Simulation summary

Formula; System; Method; Remark; Activation energy relative to the initial point of the path [eV]; E_TS relative to separated reactants [eV]
amorphous SiO2 with 4.1 OH/nm²; reaction O-H* + SiMe2(NMe2)2 → O-SiMe2(NMe2)* + HNMe2 (first ligand exchange), 1.45 nm² cell; RPBE//r²SCAN+rVV10; "r2SCAN+rVV10 missed its lab check on barriers; a higher saddle may lie on the way; one patch of a glass that a learned potential made; the saddle covers only a later part of the step"; 0.85; 1.13